First-principles data

beryllium zeolitic imidazolate framework with chlorine in the 2-position and nitrogen in the 4,5-positions by PBE-D4 -> refractive index n 1.362, static dielectric constant 2.08, ρ 1.14 g/cm3
magnesium zeolitic imidazolate framework with bromine in the 2-position and chlorine in the 4,5-positions by PBE-D4 -> refractive index n 1.461, static dielectric constant 2.43, maximum diameter of a sphere that can be included 9.39 angstrom
LaLuAl$_{2}$O$_{6}$ (lanthanum lutetium aluminum oxide) (space group R3) by r2SCAN, of the electrons alone, at long wavelengths -> index of refraction 2.024, birefringence 0.034
Sr$_{2}$SiSe$_{4}$ (space group P2$_{1}$) by r2SCAN, of the electrons alone, at long wavelengths -> index of refraction 2.252, birefringence 0.014
Zn ZIF with F at position 2 and F at 4 and 5 by PBE-D3 -> refractive index n 1.295, static dielectric constant 1.97, ρ 1.26 g/cm3
ScGaO$_{3}$ (scandium gallium oxide) (space group P6$_{3}$/mmc) by r2SCAN, of the electrons alone, at long wavelengths -> index of refraction 2.030, birefringence 0.049
SiO$_{2}$ of TON topology incorporating 3 CF$_{2}$ bridging units by PBE-D3 -> refractive index n 1.484, static dielectric constant 3.79, ρ 2.10 g/cm3